Calculated properties

When migration of the chlorine interstitial in tantalum diboride (TaB2) (P6/mmm, no. 191) (Cl adjacent to 2 B and 2 Ta at the highest saddle for diffusion parallel to the (001) plane) is calculated with r2SCAN (remark: the real crystal is probably full of vacancies, unlike this ideal one), the shortest chlorine-boron distance is 1.71 angstrom, the shortest chlorine-tantalum distance is 2.20 angstrom, the distance between the Cl atom and the closest B site of the perfect lattice is 1.10 angstrom and the Cl jump distance is 0.98 angstrom.